First-principles data

Calculations on NiAs-type SnCu (-4.5% [0001] uniaxial strain) with PBEsol yield an average lateral strain of 1.087 %.
Calculations on Hf3TaSe7Te (space group P3m1, #156) (+3% [0001] uniaxial strain) with rVV10 yield an average lateral strain of -0.268 %.
With PBE, we obtain for PtNi2TeO6 (space group R3) (-1.6% uniaxial strain along [11-20]) an average lateral strain of 0.667 %.
With PBEsol, we obtain for HgBa2CuO4 (space group P4/mmm, #123) (+0.5% [100] uniaxial strain) (remark: doubtful) an average lateral strain of -0.171 %.
With PBE, we obtain for Mg6ZnS7 (space group R-3m, #166) (-1.5% [0001] uniaxial strain) an average lateral strain of 0.335 %.
Calculations on SnSSe (space group P3m1, #156) (-1.2% [1-100] uniaxial strain) with PBE+D3(BJ) yield an average lateral strain of 0.373 %.
Calculations on CoCuSn2 (space group P-6m2, #187) (-2% [11-20] uniaxial strain) with PBE yield an average lateral strain of 0.806 %.
With PBE, we obtain for InGaSb2 (space group P3m1) (-1% uniaxial strain along [1-100]) an average lateral strain of 0.243 %.
Calculations on CoNi4Si10 (space group R-3m, #166) (-3% [0001] uniaxial strain) with PBE yield an average lateral strain of 0.770 %.
Calculations on Cr3O (space group P-31c, #163) (+1.2% [0001] uniaxial strain) with PBEsol (remark: doubtful) yield an average lateral strain of -0.465 %.
With PBEsol, we obtain for Ca2NCl (space group R-3m, #166) (-1% [0001] uniaxial strain) an average lateral strain of 0.184 %.
Calculations on CdZnTe2 (space group R3m, #160) (+2% [11-20] uniaxial strain) with PBE yield an average lateral strain of -0.591 %.
Calculations on BaSrMn2O6 (space group P-6m2, #187) (+1.2% [1-100] uniaxial strain) with r2SCAN (remark: not the ground state) yield an average lateral strain of -0.247 %.
With PBEsol, we obtain for B5P3As2 (space group R3m, #160) (-3% [0001] uniaxial strain) an average lateral strain of 0.343 %.
With PBEsol, we obtain for SnGe3 (space group P3m1, #156) (-2.4% [0001] uniaxial strain) an average lateral strain of 0.484 %.
Calculations on Hg3In2S6 (space group P3m1, #156) (+3% [11-20] uniaxial strain) with rev-vdW-DF2 yield an average lateral strain of -1.310 %.
With PBE, we obtain for RuIn3 (space group P42/mnm) (+1.5% uniaxial strain along [110]) an average lateral strain of -0.447 %.
Calculations on wurtzite ZnSe (space group P63mc) (-0.8% uniaxial strain along [0001]) with PBE yield an average lateral strain of 0.187 %.
Calculations on tetragonal BiOCl (space group P4/nmm) (-2% uniaxial strain along [001]) with PBE+D3(BJ) yield an average lateral strain of 0.405 %.
With PBE, we obtain for tetragonal Ruddlesden-Popper Sr3Hf2O7 (space group I4/mmm, #139) (+1.2% [110] uniaxial strain) an average lateral strain of -0.324 %.
Calculations on Se (space group P3_121, #152) (-2% [11-20] uniaxial strain) with PBE+D3(BJ) yield an average lateral strain of 0.462 %.
With LDA, we obtain for PbSi7C8 (space group P3m1, #156) (-0.75% [0001] uniaxial strain) an average lateral strain of 0.091 %.